CdSe [R3m], -3% [1-100] uniaxial strain, lateral dimensions fixed by HSE06 hybrid DFT → lowest optical phonon at the zone centre (negative if imaginary) 23.97 cm⁻¹
CuCo$_{2}$Nb [Fm-3m], (001)-plane biaxial strain: -1.5% by r2SCAN meta-GGA → lowest optical phonon at the zone centre (negative if imaginary) 205.4 cm⁻¹
BeTe [P4/nmm] by rev-vdW-DF2 → lowest optical phonon at the zone centre (negative if imaginary) 65.97 cm⁻¹, mean lattice thermal conductivity at 300 K 15.00 W/(m K), lattice thermal conductivity across the c axis at 300 K 21.75 W/(m K), lattice thermal conductivity along the c axis at 300 K 1.503 W/(m K), mean lattice thermal conductivity at 300 K with a single isotope of each element 15.78 W/(m K)
K2CdZrO4 [I-4], on the lattice of K2CdTiO4 by GGA-PBEsol → lowest optical phonon at the zone centre (negative if imaginary) 102.8 cm⁻¹, mean electronic relative permittivity 3.356, long-wavelength refractive index (mean over directions) 1.832, birefringence (extraordinary less ordinary index) -0.031
Ge$_{3}$C [R3m] by GGA-PBEsol → lowest optical phonon at the zone centre (negative if imaginary) 77.83 cm⁻¹
CdNaCsSe$_{2}$ [I-4m2] by PET-OMat-S (machine-learned potential) → lowest optical phonon at the zone centre (negative if imaginary) 33.69 cm⁻¹
ordered Sn$_{0.125}$Ge$_{0.25}$Si$_{0.625}$ [Pmm2] by GFN1-xTB (tight binding) → lowest optical phonon at the zone centre (negative if imaginary) 44.07 cm⁻¹
HfLuSbO$_{6}$ [P312] by SevenNet-0+D3(BJ) (machine-learned potential) → lowest optical phonon at the zone centre (negative if imaginary) 87.80 cm⁻¹